(001) face of silicon (2×1 structure, rest of the surface covered with H), band of the scissor of SiH2 bonded to Cl and Si (one mode per cell) at the reacting site after the step SiH2Cl2(g) → SiH2Cl* + Cl* (at the two atoms of one dimer (bare Si and bare Si)), 2.4 nm² surface cell; r2SCAN+rVV10 (remark: not checked against measurements; this method's intensities are noisy on Si and Ge, and weak ones by twofold or more; the product may have lower forms); out-of-plane IR intensity per cell: 8.3 km/mol